{"formula": "NbTaS3Se", "sg": "P3m1", "case": "neutral Va_Ta, 24-site supercell", "xc": "LDA", "remark": "doubtful", "density of states within about 0.4 eV of the Fermi level [states/eV per atom]": 0.529}